rev-vdW-DF2 predicts that a 2D slab of orthorhombic ordered GeS0.25Se0.75 (Cmc21) (2 ML) (remark: doubtful) has a conduction-band effective mass of 2.11 m_e.